compound  space group  method  remark  alloy formation enthalpy from the P2 parent compounds SnHfSiO6 and ZrHfSiO6 [meV atom⁻¹]
monoclinic ZrSnHf2Si2O12  C2  LDA  doubtful: the cell and its end members may not have kept one structure  -1.176